DFT results

Q: What does r²SCAN with HSE06 band edges give for the VNi$_{3}$–diamond(111) interface (remark: this method failed its lab check)?
A: The Schottky barrier height for electrons is 4.45 eV and the Schottky barrier height for holes is 0.85 eV.

Task: estimate the r²SCAN+rVV10 with HSE06 band edges result for monolayer α-In2Se3 (tetrahedral In down) on Zn(0001) (remark: this method failed a lab check: a barrier's change between two contacts, against spectra).
Answer: Schottky barrier height for electrons 0.247 eV and Schottky barrier height for holes 1.29 eV

Task: estimate the r²SCAN+rVV10 with HSE06 band edges result for the Pm$\bar{3}$m PrHg(100)/Pnma GeS(001) contact (remark: this method failed a lab check: a barrier's change between two metals on one substrate; 4f levels left out).
Answer: Schottky barrier height for electrons 0.82 eV and Schottky barrier height for holes 0.87 eV

Q: What does r²SCAN+rVV10 with HSE06 band edges give for the P4/mmm TiAl(110)/Fd$\bar{3}$m ZnGa$_{2}$O$_{4}$(100) contact (remark: this method failed a lab check: a barrier's change between two metals on one substrate)?
A: The Schottky barrier height for electrons is 0.48 eV and the Schottky barrier height for holes is 3.94 eV.